DFT results

Task: estimate the HSE06 on r2SCAN geometries result for a Ga atom (bonded to 5 O; to 4 O without the defect; 3.22 Å from the defect) at an O vacancy (charge +2; the missing O was bonded to 1 In, 2 Ga and 1 Zn; nearest metals In at 1.9 Å, Ga at 2.2 Å, Zn at 2.2 Å, Ga at 2.3 Å and Zn at 2.9 Å) in amorphous InGaZnO_x (In/Ga/Zn molar ratio 2/1/1) (remark: such values missed their lab check; a learned potential made the glass).
Answer: ⁷¹Ga QCC (C_Q) -15.9 MHz

Task: estimate the rev-vdW-DF2 result for the transition state for diffusion of F into the Si/Ti-terminated C54-TiSi2(131) surface (axes a < b < c, the most weakly bound atom of an adsorbed layer of 9.5 F atoms/nm² (7 per cell), with the others left on the surface, between its most stable site on the surface and that up to 2.15 Å deep) (remark: the saddle leads to a state with another adatom moved).
Answer: magnitude of the largest host-atom displacement from all F in the simulation cell 0.61 Å and lattice distortion energy of the host per cell, induced by all F atoms together 2.26 eV

Task: estimate the hybrid DFT (HSE06) result for the Si–Si complex (Si(Hf)–Si(Hf)) in HfSiO4 (I4_1/amd) (charge +1, spin 1/2, about C1 symmetry, nucleus: O with 1 Si at 1.63 Å and 2 Hf at 2.12 to 2.28 Å, 2.8 Å from the atom with the most spin).
Answer: local p-channel spin population (PAW-sphere projection) 0.020 electrons

Task: estimate the r2SCAN with semicore states result for an O atom (bonded to 1 In and 3 Zn at 1.92 to 2.43 Å) in amorphous In-Zn-O with In:Zn = 1:3 (no defects, quench #6) (remark: such values missed their lab check; a learned potential made the glass).
Answer: ¹⁷O C_Q 3.31 MHz

Task: estimate the r2SCAN on r2SCAN+rVV10 geometries result for the adsorbed product of the step N-TaCl4* + H → N-TaCl3* + HCl (earlier: TaCl5 binds at N-H and loses Cl as HCl) on θ-TaN(0001), with a full layer of NH in the places of the next N (adsorption density 1.12 nm⁻²) (remark: an idealized termination; the program warned about the relaxation's electronic state; the product may have lower forms).
Answer: work function after adsorption 5.70 eV

Task: estimate the r2SCAN ΔSCF on r2SCAN+rVV10 geometries result for a C atom (bonded to 3 H and N; one of 8 alike) of intact adsorbed Zr(NMe2)4 on pristine p(2×2)-reconstructed Ge(100) with buckled dimers (adsorption density 0.78 nm⁻²) (remark: its lab check passed, but had no case like this).
Answer: C 1s binding energy (referenced to the vacuum level of the adsorbate-free surface, calibrated to one measured line) 290.52 eV

Task: estimate the HISS + one-dimensional multiphonon theory with HSE06 coupling result for O-site N in polar orthorhombic HfO2 (Pca2_1) (3-fold Hf-coordinated O site, mean distance 2.10 Å, total magnetic moment 1 μB for q = +4 and 0 μB for q = +3) (remark: it has rearranged away from the named sites; one charge is never the lowest (negative U); the repulsion is overstated; such values missed their lab check badly, and real capture can be far faster).
Answer: hole trapping cross-section at 300 K, direct multiphonon mechanism, trap charge +3 before capture 8.7e-20 cm²

Task: estimate the DFT (r2SCAN) result for the Be interstitial in α-GaN (charge +2, C3v symmetry, local vibrational mode: the 2nd highest of 3, in a phonon gap).
Answer: mode KE fraction on one Ga (2.27 Å from defect Be) 0.03 and vibration angle of the defect's Be atom with respect to the c-axis 1 deg

Q: What does rev-vdW-DF2//r2SCAN+rVV10 give for the reaction (O)2Zr(NMe2)2* + H2O → (O)2Zr(NMe2)(OH)* + HNMe2 (co-reactant's ligand exchange; following O-H* + Zr(NMe2)4 → O-Zr(NMe2)3* + HNMe2 and then O-H* + O-Zr(NMe2)3* → (O)2Zr(NMe2)2* + HNMe2; the grafted Zr is bonded to four O of the surface) on hydroxylated m-ZrO2(-111), OH_br density = 4.5 nm⁻² (br = bridging) (lateral cell area of 1.33 nm²) (remark: r2SCAN+rVV10 missed its lab check on barriers; a higher saddle may lie on the way; the path ends above the lowest product, and the step's own rise may be far lower; the saddle covers only a later part of the step)?
A: The overall kinetic barrier for reaction and desorption (largest cumulative climb between any state and a later one) is 1.43 eV.

Q: What does rev-vdW-DF2 give for the reaction AlI3* → AlI2* + I* on Al-terminated θ-CuAl2(001) precovered with 2.2 Me-amd per nm² (1.83 nm² cell, Me-amd: N,N'-dimethylacetamidinate) (remark: this method missed its lab check on clean surfaces' barriers; the layer has a lower arrangement that the search missed; the layer rearranges into a higher form than its reference, and a lower one may exist)?
A: The transition-state level on the energy profile, with the gas-phase reactant as zero is -2.13 eV.

Q: What does rev-vdW-DF2 give for an ordered monolayer of the alkyne C12H5F17 (R-C≡CH → RCC* + ½ H2, R = 1H,1H,2H,2H-perfluorodecyl) on pristine RuAl(110) (packing density 3.19 molecules/nm², 2 per supercell) (remark: this kind of calculation missed its lab check; r2SCAN+rVV10's magnetism here may be an artefact)?
A: The adlayer thickness from the outermost atom of the uncoated surface to that of the adsorbates, disregarding hydrogen is 13.2 Å.

Task: estimate the BEEF-vdW on rev-vdW-DF2 geometries result for an ordered monolayer of the sulfonic acid C6H6O3S (R-SO3H → RSO3* + H*, R = phenyl, H* on a surface anion) on clean rutile TiO2 (110) surface (packing density 2.61 molecules/nm², 1 per supercell) (remark: this kind of calculation missed its lab check; sensitive to the slab's thickness; such changes were mostly too negative).
Answer: work function change upon coating (vacuum level shift, no band bending) -1.10 eV

Task: estimate the r2SCAN+rVV10 result for zinc blende Al0.67Sc0.33N co-doped with 4.17% Zn and 4.17% Hf on the cation sites (unstressed, disorder represented by a single Al28Sc16Hf2Zn2N48 quasirandom cell).
Answer: effective coordination number of Hf 4.0, mean bond length at Hf sites 2.041 Å, effective coordination number of N 3.8 and mean bond length at N sites 1.961 Å

Q: What does r2SCAN ΔSCF on r2SCAN+rVV10 geometries give for a surface Ru atom (bonded to 3 H and 9 Ru, and to C of the adsorbate; 0.2 Å above the adsorbate-free surface's top heavy atom) beside intact adsorbed CH3 on Ru(0001) slab with H adatoms in threefold fcc sites at full monolayer coverage (adsorption density 0.99 nm⁻²) (remark: at best metastable, as a reacted form is lower)?
A: The Ru 3d5/2 core-level binding energy relative to EF (calibrated against one experimental peak) is 279.89 eV, the Ru 3d5/2 CLS relative to the substrate component is -0.10 eV, the initial-state component of the Ru 3d5/2 binding energy shift with respect to the substrate line is -0.12 eV and the Ru 3d5/2 core-level shift from the substrate line (final-state part only) is 0.02 eV.

Task: estimate the LAK on r2SCAN geometries result for an O atom (bonded to 2 In and 1 Ga at 1.84 to 2.15 Å) in amorphous InGaZnO_x (In/Ga/Zn molar ratio 2/1/2) (no defects, quench #5) (remark: such values missed their lab check; a learned potential made the glass).
Answer: ¹⁷O C_Q 5.65 MHz

Task: estimate the r2SCAN+rVV10 result for polar orthorhombic Hf0.5Zr0.5O2 doped with 3.12% Sr (cation-site basis) with both compensating (1.56%) and uncompensated (1.56%) vacancies on the O sites (unstressed, disorder represented by a single Zr16Hf15SrO62 quasirandom cell) (remark: not checked against measurements).
Answer: cell parameter a 5.243 Å, unit-cell parameter b 5.052 Å and cell parameter c 5.090 Å

Q: What does optB88-vdW on rev-vdW-DF2 geometries give for an ordered monolayer of the carboxylic acid C7H6O2 (R-COOH → RCOO* + ½ H2, R = phenyl) on bare Al(111) (3.63 molecules per nm², 1 per cell) (remark: this kind of calculation missed its lab check; such changes were mostly too negative; noisy by about 0.05 eV; a thicker slab binds a little more weakly)?
A: The work function shift ΔΦ on coating is -1.57 eV.

Q: What does LAK on r2SCAN geometries give for a Zn atom (bonded to 4 O; 2.75 Å from the defect) at an O vacancy with one H 3.5 Å away (charge -1; as H on metal; the missing O was bonded to 1 In and 2 Ga; the metals nearest to the vacant site are In at 1.5 Å, Ga at 1.7 Å, In at 2.6 Å, Ga at 2.9 Å and Ga at 3.2 Å) in amorphous InGaZnO_x (In/Ga/Zn molar ratio 1/2/1) (remark: such values missed their lab check; a learned potential made the glass; metals trap two of the electrons, and in HSE06 such forms are almost never as stable as charge +1)?
A: The C_Q(⁶⁷Zn) is 24.9 MHz.

Task: estimate the TASK on r2SCAN geometries result for CdSe:I (wurtzite, P63mc) with I_Se on 6.25% of the Se sublattice, 1.1×10²¹ cm⁻³ (neutral dopants in a periodic supercell, lattice constants fixed at the undoped r2SCAN+rVV10 values, without SOC) (remark: not checked against measurements).
Answer: εF − εc for rigid undoped-host bands at matched electron concentration 1.351 eV and rigid-band density of states at the Fermi level of the undoped host at the same electron concentration 2.2e+21 per eV per cm³

Task: estimate the RPBE//rev-vdW-DF2 result for the transfer of one hydrogen atom from CH3CH2OH* to the surface, leaving CH3CH2O*, on Ir(111) initially covered with 1.9 Cp rings/nm² (lateral cell area: 1.61 nm²) (remark: the layer has a lower arrangement that the search missed; any barrier to entering the layer is left out).
Answer: transition-state level on the energy profile, with the gas-phase reactant as zero 1.01 eV

Task: estimate the DFT (r2SCAN) result for a Ga atom (neighbours O at 1.81, 1.85 and 1.92 Å; nearest metal Zn at 3.00 Å; 2.37 Å from the defect) with the most spin in its sphere at an O vacancy holding one H (charge 0; as H on metal; the missing O was bonded to 1 In and 2 Ga; nearest metals Ga at 1.7 Å, In at 2.2 Å, Ga at 2.4 Å, Ga at 3.4 Å and Ga at 3.8 Å) in amorphous InGaZnO_x (In/Ga/Zn molar ratio 2/3/1) (remark: a learned potential made the glass; this form is never the stable one in HSE06).
Answer: l = 0 component of the spin population in the atom's PAW augmentation sphere 0.087 electrons, l = 1 projected spin population in the atom's PAW augmentation sphere 0.096 electrons and d contribution to the atomic spin moment inside the PAW sphere 0.012 electrons

Task: estimate the PBE0-D3(BJ) on r2SCAN+rVV10 geometries result for the reaction Si-O + CH3OH → Si-OCH3 + H-O of one molecule with one Si-O bond in P2O5-SiO2 glass with an atomic ratio Si:P of 8:1 (model composition Si32P4O74) (attack at the Si of one SiO4 unit, 1.61 Å bond taken as typical, leaving O shared by 2 Si with a bridging angle of 132°) (remark: the same calculation in r2SCAN+rVV10 missed its lab check on reaction energies; the glass is a bond-switching model).
Answer: energy of the product minus that of the free molecule plus the empty glass 0.79 eV

Task: estimate the rev-vdW-DF2 result for Ni(CO)4 adsorbed on Si-terminated NiSi2(111) precovered with 5.2 H per nm² (1.15 nm² cell) (remark: this method missed its lab check on clean surfaces; an adsorbed state may be short-lived).
Answer: surface binding energy of the adsorbate, Eb (negative if bound) -0.37 eV and weakening of adsorption relative to the clean surface (positive if weaker) 0.00 eV

Task: estimate the DFT (r2SCAN) result for an O interstitial near where HfO2 meets the (0001) face of GaN (3.5 Å into the amorphous HfO2 from interface 1, the Ga face, (0001), of GaN against HfO2, bonded to 3 Hf + 1 O at charge 0, bonded to 4 Hf at charge -2, Fermi level at the VBM of GaN, against O2 molecules) (remark: one site in one model; includes a wider rearrangement of the stack; not converged with the cell's size; not checked against measurements).
Answer: ΔEf, charge state 0 0.83 eV and ΔEf, charge state -2 1.14 eV

Q: What does HSE06 + transition-state theory with r2SCAN prefactors give for interstitial hydrogen in amorphous indium tin oxide (In:Sn = 5:1) (simulation cell of 155 atoms, sample ID 5) (remark: a learned potential made the glass; the activation energy is too high, to judge by measurements on In-Ga-Zn oxides)?
A: The activation energy of the defect diffusion coefficient, charge +1, 100–400 °C is 1.21 eV and the log10 of the diffusion pre-exponential factor D0 in cm²/s, charge state +1, 100 to 400 °C is -2.2.

Task: estimate the r2SCAN-D4/SMD//B3LYP-D4 result for the conversion of Si(OH)3(SiH2CH3) and HF to SiH3(CH3) and SiF(OH)3 in an aqueous medium (1 mol dm⁻³ in pure water, undissociated forms, no explicit solvent) (remark: checked against only a few measurements; the continuum hydrates HF too weakly).
Answer: free-energy change ΔG from reactants to products at 25 °C -164.8 kJ mol⁻¹

Q: What does r2SCAN+rVV10//rev-vdW-DF2 give for the surface reaction ZnCl2_ads → ZnCl_ads + Cl_ads on single-crystal W(110) (remark: the same calculation in rev-vdW-DF2 missed its lab check; no saddle was found on the path)?
A: The peak energy of the proposed reaction pathway with respect to the adsorbed reactant is 0.00 eV.

Q: What does RPBE//r2SCAN+rVV10 give for the etch step H(g) → H (on the site's neighbour Si), with the surface's Si-Si parted (the first reaction of H• near the Si-Si chain bond of (*Si)(*SiH)2SiH) on H-covered Si(110) with one adatom bound to each topmost Si (1.25 nm² slab model) (remark: not checked against measurements)?
A: The energy change on forming the product from the separated reactants is -0.88 eV.

Q: What does DD-PBE0 on HSE06 geometries give for Pt on Ga's site in zinc-blende GaP (F-43m) (charge +1, spin 1, about Cs symmetry, nucleus: P with 4 Ga at 2.36 to 2.37 Å, 5.93 Å from the atom with the most spin, mean of 3 alike) (remark: the ground state is unsure)?
A: The net spin within the atom's Voronoi cell is 0.026 electrons.

Q: What does LC-ωPBE-D3(BJ)/SMD//B3LYP-D4 give for the conversion of H2O2 and AlCl2(NH2)(H2O) to AlCl2(ONH2)(H2O) and H2O in an aqueous medium (1 mol dm⁻³ in pure water, undissociated forms, no explicit solvent) (remark: checked against only a few measurements)?
A: The free-energy change ΔG from reactants to products at 25 °C is -95.6 kJ mol⁻¹.

Task: estimate the ωB97X-D3(BJ) result for the reaction of Mo(CH3O)2Cl2 with CH3OH to form Mo(CH3O)3Cl and HCl in the gas phase.
Answer: interatomic distance R(Mo-O) of the newly created bond in the first product 1.87 Å, MBO of the newly formed Mo–O bond in product 1 0.94, Mo Hirshfeld charge (first product) 0.81 e, distance between the newly bonded H and Cl atoms in the second product 1.28 Å and second-product Mayer bond order for the newly created H–Cl bond 0.99

Q: What does ωB97X-D3(BJ) give for the gas-phase protolysis NiCp(NO) + HCOOH → Ni(HCOO)(NO) + CpH (remark: spin-contaminated)?
A: The interatomic distance R(Ni-O) of the newly created bond in the first product is 2.02 Å, the MBO of the newly formed Ni–O bond in product 1 is 0.95 and the Ni Hirshfeld charge (first product) is 0.31 e.